First-principles data

Crystal, Symmetry, Functional, Relative coherence contribution to the lattice thermal conductivity at 300 K (dispersion-corrected r2SCAN) [%], Mean relative phonon linewidth at 300 K (dispersion-corrected r2SCAN) [%], "Mean free path above which phonons carry half of the heat at 300 K (Boltzmann transport, r²SCAN) [nm]", Direction-averaged phonon thermal conductivity of the isotopically pure crystal at 300 K from the Boltzmann transport equation with r2SCAN [W m⁻¹ K⁻¹], Relative weight of four-phonon processes in the scattering of heat-conducting phonons at 300 K (r2SCAN Boltzmann transport) [%], "Phonon thermal conductivity κ_ph in the direction where it is highest, from the Boltzmann equation with r2SCAN at 300 K [W m⁻¹ K⁻¹]"
Sr3SiO, Pnma, r2SCAN+rVV10, 12, 2.8, 7.1, 2.72, 14, 2.76